Computed values

With r²SCAN, we obtain for an O atom (bonded to 3 Ga at 1.86 to 1.97 Å) in In-Ga-O in the amorphous phase (In:Ga at. ratio 1:2) (pristine, quenched model 6) (remark: such values missed their lab check; a learned potential made the glass) a ¹⁷O quadrupolar coupling constant C_Q of 5.43 MHz and an electric field gradient asymmetry parameter of 0.34.